Simulation summary

Crystal & Symmetry & Case & Theory & Remark & Result & measured \\
\hline
WVO$_4$ & P2$_1$ & - & vdW-DF2 & - & energy of formation -2.6 eV per atom & - \\
rutile VO2 & P42/mnm & (100) surface, 4.6 Å film & PET-OMat-S (machine-learned potential) & - & surface energy 1.0 J/m² & - \\
Rb2KScH6 & Fm-3m & - & MACE-MPA-0 (machine-learned potential) & - & volume 19 Å³ per atom & - \\
pyrite-type palladium diselenide & - & (010) face, 9.4 Å thick film & DFT (PBE) & - & density of states within about 0.2 eV of the Fermi level 0.413 states/eV per atom & - \\
MgSnSb2 & R3m & neutral Cu interstitial, 28-atom cell & DFT (PBEsol) & - & largest shift of a host atom 2.807 Å & - \\
gold (Au) & - & (001) film, ~10 Å thick, outermost Au replaced by Cu & DFT (PBE) & - & density of states within about 0.2 eV of the Fermi level 0.313 states/eV per atom & - \\
ordered Ge$_{1.5}$Si$_{1.5}$N$_4$ & P$\bar{6}$ & neutral $\mathrm{V_{N}}$ (next to 3 Ge), 28-atom host supercell & DFT (PBEsol) & - & calculated widest gap near the Fermi level 1.436 eV; calculated gap between filled and empty levels 0.000 eV & - \\
Sr2HfTiO6 & I4/m & (100) surface, 8.5 Å film & DFT (PBE) & - & mean distance to the nearest neighbour 2.057 Å; distance between the film's outermost nuclei 7.715 Å; shortest distance between two atoms 1.767 Å & - \\
MnBi2Se2Te2 & R3m & - & PBE+D3(BJ) & doubtful & mean electron mass 0.14 electron masses & - \\
PdTe2 & Pa-3 & - & r2SCAN meta-GGA & doubtful: it includes the strain energy of another functional's geometry & energy of formation -0.3 eV per atom & PdTe2 (P-3m1): formation enthalpy -75.75 kJ/mol (298.15 K, solution calorimetry) \\
ordered GeS$_{0.5}$Se$_{0.5}$ & P2$_1$/m & - & DFT-LDA & - & hole mass (harmonic mean over directions) 0.458 m_e & - \\
GeSi$_2$O$_6$ & C2 & - & rigid-ion Morse (force field) & - & volume 14 Å³ per atom & - \\